Calculated properties

reaction Rh(Me-amd)(CO)* → Rh(CO)* + Me-amd* on Al/Rh-terminated RhAl(110), Me-amd: N,N'-dimethylacetamidinate; harmonic transition-state theory on r2SCAN+rVV10//rev-vdW-DF2 (remark: the same calculation in rev-vdW-DF2 missed its lab check on barriers); log10 of the forward rate constant in s⁻¹ (200 °C): 10.1; log10 of the forward rate constant in s⁻¹ (300 °C): 10.9; log10 of the forward rate constant in s⁻¹ (400 °C): 11.4; log10 of the backward rate constant in s⁻¹ (300 °C, per site at unit coverages): 13.1
CCHCHCHCCHCH$_2$CO* + O* → CCHCHCHCCCH$_2$CO* + OH* on Rh(211); harmonic transition-state theory on optB88-vdW//rev-vdW-DF2 (remark: the same calculation in rev-vdW-DF2 missed its lab check on barriers); log10 of the forward rate constant in s⁻¹ (200 °C, per site at unit coverages): -1.1; log10 of the forward rate constant in s⁻¹ (300 °C, per site at unit coverages): 1.5; log10 of the forward rate constant in s⁻¹ (400 °C, per site at unit coverages): 3.4; log10 of the backward rate constant in s⁻¹ (300 °C, per site at unit coverages): -0.5
MoOCl$_3$(ads) → MoCl$_3$(ads) + O(ads) on hexagonal MoSi$_2$(10$\bar{1}$1) (Si termination); harmonic transition-state theory on RPBE//rev-vdW-DF2 (remark: the surface itself rearranges); log10 of the forward rate constant in s⁻¹ (200 °C): 4.5; log10 of the forward rate constant in s⁻¹ (300 °C): 5.9; log10 of the forward rate constant in s⁻¹ (400 °C): 6.9; log10 of the backward rate constant in s⁻¹ (300 °C, per site at unit coverages): 4.2; log10 of the reaction probability per collision from the gas (300 °C): -2.5
reaction N2H4* → 2 NH2* on Ir(111) precovered with 1.9 (MeCp) per nm², 1.61 nm² surface supercell; harmonic transition-state theory on optB88-vdW//rev-vdW-DF2 (remark: the same calculation in rev-vdW-DF2 missed its lab check on clean surfaces' barriers); log10 of the forward rate constant in s⁻¹ (200 °C): 9.4; log10 of the forward rate constant in s⁻¹ (300 °C): 9.8; log10 of the forward rate constant in s⁻¹ (400 °C): 10.2; log10 of the backward rate constant in s⁻¹ (300 °C, per site at unit coverages): 1.6
dissociation of CNH$_2$* into NH$_2$* and C* on Si-terminated C49 TiSi$_2$(021) (lattice parameters a < c < b); harmonic transition-state theory on RPBE//rev-vdW-DF2; log10 of the forward rate constant in s⁻¹ (200 °C): 8.7; log10 of the forward rate constant in s⁻¹ (300 °C): 9.5; log10 of the forward rate constant in s⁻¹ (400 °C): 10.1; log10 of the backward rate constant in s⁻¹ (300 °C, per site at unit coverages): -3.4
the reaction cyclo[CH(SiI)CHCHCHCH]* → cyclo[CH(Si)CHCHCHCH]* + I* on Co/Si-terminated CoSi(100); harmonic transition-state theory on r2SCAN+rVV10//rev-vdW-DF2 (remark: the same calculation in rev-vdW-DF2 missed its lab check on barriers; the slab's lower magnetic state isn't used); log10 of the forward rate constant in s⁻¹ (200 °C): 4.3; log10 of the forward rate constant in s⁻¹ (300 °C): 5.9; log10 of the forward rate constant in s⁻¹ (400 °C): 7.1; log10 of the backward rate constant in s⁻¹ (300 °C, per site at unit coverages): 8.7
the reaction SiH3N(CH3)2* → N(CH3)2* + SiH3* on Si-terminated Mo3Si(110); harmonic transition-state theory on r2SCAN+rVV10//rev-vdW-DF2 (remark: the same calculation in rev-vdW-DF2 missed its lab check on barriers; the barrier may be too low, as DFT didn't follow the whole path); log10 of the forward rate constant in s⁻¹ (200 °C): -3.1; log10 of the forward rate constant in s⁻¹ (300 °C): -0.1; log10 of the forward rate constant in s⁻¹ (400 °C): 2.0; log10 of the backward rate constant in s⁻¹ (300 °C, per site at unit coverages): 3.1; log10 of the reaction probability per collision from the gas (300 °C): 0.0
surface reaction CHCHCHCHC* → CHCCHCHC* + H* on the Al-terminated γ-TiAl(110) surface; harmonic transition-state theory on rev-vdW-DF2 (remark: this method missed its lab check on barriers; the surface itself rearranges); log10 of the forward rate constant in s⁻¹ (200 °C): -0.8; log10 of the forward rate constant in s⁻¹ (300 °C): 1.6; log10 of the forward rate constant in s⁻¹ (400 °C): 3.2; log10 of the backward rate constant in s⁻¹ (300 °C, per site at unit coverages): -1.0
reaction of adsorbed NH$_3$ with adsorbed I to form adsorbed NH$_2$ and adsorbed HI on the Si-terminated (10$\bar{1}$2) facet of TaSi$_2$; harmonic transition-state theory on RPBE//rev-vdW-DF2 (remark: the surface itself rearranges); log10 of the forward rate constant in s⁻¹ (200 °C, per site at unit coverages): -0.5; log10 of the forward rate constant in s⁻¹ (300 °C, per site at unit coverages): 1.8; log10 of the forward rate constant in s⁻¹ (400 °C, per site at unit coverages): 3.5
CH$_3$CH$_2$O* → CH$_3$CHO* + H* on Co(0001); harmonic transition-state theory on r2SCAN+rVV10//rev-vdW-DF2 (remark: the same calculation in rev-vdW-DF2 missed its lab check on barriers); log10 of the forward rate constant in s⁻¹ (200 °C): 5.4; log10 of the forward rate constant in s⁻¹ (300 °C): 6.8; log10 of the forward rate constant in s⁻¹ (400 °C): 7.7; log10 of the backward rate constant in s⁻¹ (300 °C, per site at unit coverages): 8.8
*C$_2$H$_5$ → *CH$_3$CH + *H on theta-CuAl$_2$(001) (Al-terminated); harmonic transition-state theory on rev-vdW-DF2 (remark: this method missed its lab check on barriers); log10 of the forward rate constant in s⁻¹ (200 °C): -1.5; log10 of the forward rate constant in s⁻¹ (300 °C): 1.0; log10 of the forward rate constant in s⁻¹ (400 °C): 2.8; log10 of the backward rate constant in s⁻¹ (300 °C, per site at unit coverages): 1.2
reaction Mo((CH3)3CN)2(N(CH3)2)(NH2)* → Mo((CH3)3CN)2(NH2)* + N(CH3)2* on Mo/N-terminated β-Mo2N(001); harmonic transition-state theory on optB88-vdW//rev-vdW-DF2 (remark: the same calculation in rev-vdW-DF2 missed its lab check on barriers; the program warned about an electronic state); log10 of the forward rate constant in s⁻¹ (200 °C): 1.2; log10 of the forward rate constant in s⁻¹ (300 °C): 3.4; log10 of the forward rate constant in s⁻¹ (400 °C): 5.0; log10 of the backward rate constant in s⁻¹ (300 °C, per site at unit coverages): 8.2